Simulation summary

With GGA-PBE, we obtain for Be$_3$BN$_3$ in P6$_3$cm a formation energy of -0.85 eV per atom.